First-principles data

Formula & Space group & Case & Functional & Remark & Result \\
\hline
ordered Hf0.5Ti0.5PdGe2 & P4mm & - & r2SCAN meta-GGA & - & density of states within about 0.4 eV of the Fermi level 0.546 states/eV per atom \\
W2Nb2Ti3N7 & P3m1 & Hf_W (site 2 of 2), doped with 12.5% hafnium & HSE06 hybrid DFT & doubtful: the cell isn't fully relaxed & density of states within about 0.4 eV of the Fermi level 0.291 states/eV per atom \\
Lu4S3O4 & Amm2 & - & WC & doubtful: it includes the strain energy of another functional's geometry & energy of formation -3.06 eV per atom \\
InZnHf2(1 1 0) surface & P4/mmm & slab thickness = 4.3 Å & HISS & - & work function 3.72 eV \\